| formula | symmetry | system | method | remark | result |
|---|---|---|---|---|---|
| HfZrO4 | Pc | Rh on Hf's site, net spin 0 μB at charge -1 and 1 μB at charge -2 | DD-r²SCAN | - | trap level E_t − E_v (-/2-) 3.84 eV; trap depth E_c − E_t (-/2-) 2.49 eV |
| luzonite Ga3AlAs4 | P-43m | interstitial Au, an ordered alloy | HSE06 | a lower state may be missing; spin-orbit coupling matters here, and is left out; less sure for a partly filled d or f shell; this method missed its lab check | trap level E_t − E_v (+/-) 1.26 eV; trap depth E_c − E_t (+/-) 0.41 eV |
| α-alumina | R-3c, No. 167 | tellurium-on-oxygen substitution, spin state with total moment 1 μB for defect charge +3 and 0 μB for defect charge +2, metastable form of the defect at charge +3 | DD-r²SCAN | one charge is never the lowest (negative U) | trap level E_t − E_v (3+/2+) 3.11 eV; trap depth E_c − E_t (3+/2+) 7.04 eV |
| rhombohedral perovskite lanthanum aluminate | - | boron-on-aluminum substitution | DD-RSH-CAM | r2SCAN misplaces the host's 4f levels; the carriers may be the host's own; a charge may not be stable; the host's gap may be too wide | trap level E_t − E_v (4+/2+) 1.61 eV; trap depth E_c − E_t (4+/2+) 4.80 eV; trap level E_t − E_v (2+/0) 1.81 eV; trap depth E_c − E_t (2+/0) 4.61 eV |